Computed values

La2MnCoSi6 in Amm2 by MACE-MPA-0 (machine-learned potential) => volume per atom 17.3 Å3/atom
orthorhombic GeIr2Sb in Pmc2_1 by r2SCAN meta-GGA => volume per atom 17.4 Å3/atom
Ti3TaIn2C2 in P3m1 by r2SCAN+D3(BJ)-ATM+SOC => volume per atom 14.9 Å3/atom
monoclinic Cl6FeH in C2/m, at 2 GPa by v2-sregTM => maximum site-projected spin moment 2.211 μB
Ru (elemental ruthenium), -1% uniaxial strain along [1-100] by r2SCAN meta-GGA => electronic density of states near the Fermi level (within about 0.2 eV) 0.771 states/eV per atom, average Fermi velocity 6.801 10⁵ m/s, energy relative to the unstrained structure 2.116 meV per atom, uniaxial stress (+ tensile, − compressive) -5.394 GPa
rhombohedral CaF6Mn in R-3, -4.5% uniaxial strain along [0001], other dimensions held by GGA-PBEsol => maximum site-projected spin moment 2.477 μB, energy relative to the unstrained structure 3.903 meV per atom, uniaxial stress (+ tensile, − compressive) -1.897 GPa
L10 FePt in P4/mmm by SevenNet-0 (machine-learned potential) => lowest ω_opt(Γ) (< 0 if imaginary) 98.21 1/cm
Ga7P3As3Sb in R3m by MACE-MPA-0 (machine-learned potential) => formation energy -0.33 eV/atom
montroydite (mercury monoxide) in Pnma, +1.12% shear strain between [100] and [001] by PET-OMAD-S+D3(BJ) (machine-learned potential) (remark: without LO-TO splitting) => highest phonon wavenumber at q = 0 (without LO–TO splitting) 576 1/cm
trigonal CsF6KPb in P3m1 by HSE06 hybrid DFT => ρ 4.745 g/cm^3, mean nearest-neighbour distance 2.262 angstrom, lattice parameter a 6.336 angstrom, c-axis length 4.964 angstrom, mean Cs–neighbor distance (12 nearest neighbors) 3.167 angstrom, mean K–neighbor distance (12 nearest neighbors) 3.190 angstrom
tetragonal Al4CuIr2Mo in P4mm by PBEsol+DMFT => largest persistent d-electron local moment in the paramagnet 0.492 μB, largest instantaneous d-electron local moment 1.823 μB, quasiparticle mass renormalization 1.287
orthorhombic Co2FeGa2In2 in Fmmm by GGA-PBEsol (remark: doubtful) => formation energy -0.01 eV/atom
LaYSbSe in P2/m by r2SCAN+SOC => calculated band-gap energy 0.00 eV
hexagonal AsBiCa2Cu2 in P-6m2 by PET-OMAD-S (machine-learned potential) => elastic stiffness c44 28.80 GPa, ν (Hill average) 0.246, aggregate compressional wave velocity VP 4.005 km s⁻¹, shear sound speed (polycrystalline) 2.325 km s⁻¹, θD from the mean sound velocity 274.8 K
orthorhombic Ba6Cd2In3Na in Immm by HISS+SOC => volume per atom 39.9 Å3/atom
Zn3WN4 in I-42m, -3% biaxial strain in the (100) plane by PET-OMat-S (machine-learned potential) => volume per atom 12.2 Å3/atom
wurtzite-derived Mg2N3P by r2SCANh => calculated min. direct gap 5.820 eV
orthorhombic PdPtTa2 in Cmmm, +0.5% biaxial strain in the (001) plane by HSE06 hybrid DFT => calculated band-gap energy 0.00 eV
tetragonal Al2BiP in I-42d, +1.5% uniaxial strain along [001] by PET-OMat-S (machine-learned potential) => volume per atom 26.3 Å3/atom
RbOsF6 in R-3m by RS-DDH => net spin moment 0.38 μ_B/atom
Mg2Ti2Au2AgZn in P-4m2 by PET-MAD-S 1.6 (machine-learned potential) => lowest ω_opt(Γ) (< 0 if imaginary) 20.25 1/cm
tetragonal AuV in P4/nmm, at 16 GPa by HSE06 hybrid DFT => net spin moment 0.46 μ_B/atom
tetragonal Au2CdSnTe4 in I-42m by GGA-PBEsol => lowest ω_opt(Γ) (< 0 if imaginary) 18.03 1/cm
tetragonal Cu2LaSc in P4/mmm, on the lattice of LaScZn2 by GGA-PBEsol => in-plane ρλ product 9.587 10⁻¹⁶ Ω m², ρ × λ parallel to the c axis 14.36 10⁻¹⁶ Ω m²
Mg4Ag3In in P4/mmm by PET-OMAD-S (machine-learned potential) => formation energy -0.20 eV/atom
trigonal Co9Ta2Ti in P-3m1, -3% biaxial strain in the (0001) plane by r2SCAN+SOC => electronic density of states near the Fermi level (within about 0.4 eV) 0.848 states/eV per atom, energy relative to the unstrained structure 41.61 meV per atom, mean in-plane stress σ∥ (positive = tensile) -20.61 GPa
L12 Pd3Ti by PET-OMat-S (machine-learned potential) => highest zone-center phonon frequency of the computed cell 239.7 1/cm
tetragonal AgCd2InS4 in I-42m by GGA-PBEsol => lowest ω_opt(Γ) (< 0 if imaginary) 43.23 1/cm
monoclinic Mn6MoPt3W2 in C2/m by GGA-PBEsol => volume per atom 12.9 Å3/atom
monoclinic AgCoTe4 in P2/m, at 1 GPa by SevenNet-l3i5 (machine-learned potential) => lowest ω_opt(Γ) (< 0 if imaginary) 47.56 1/cm
rhombohedral Au2CuIn2Sb in R3m by r2SCAN meta-GGA => volume per atom 22.3 Å3/atom
tetragonal AsO4V in I4_1/amd by SevenNet-l3i5 (machine-learned potential) => volume per atom 12.3 Å3/atom